Calculated properties

[r2SCAN+rVV10] α-cristobalite SiO2(101) with 4.9 single silanols per nm², band of the torsion of OH bonded to Si (the lower in wavenumber of 2 such; one mode per cell) at the reacting site after the step O-Ru(C5H5)(CO)2* + H2O → O-Ru(OH)(CO)2* + CpH (earlier: RuCpEt(CO)2 binds at O-H and loses Et as C2H6), 1.6 nm² cell (remark: not checked against measurements; the product may have lower forms; less sure, as it couples to atoms that were held): IR intensity per cell with the field normal to the surface = 0.9 km/mol
[rev-vdW-DF2] H-terminated Si(001)-(2×1), band of the rock of BH2 bonded to Ge and Si (mixed with the bend of SiH bonded to three Si; one mode per cell) at the reacting site after the step BH3(g) + H* → BH2* + H2(g) (at a surface Ge atom next to Si), cell area 2.4 nm² (remark: not checked against measurements; the product may have lower forms): IR intensity per cell with the field normal to the surface = 0.2 km/mol